Task: estimate the DFT-r2SCAN result for cubic Fe₇Ir [Im3̄m].
Answer: density ρ 9.89 g/cm3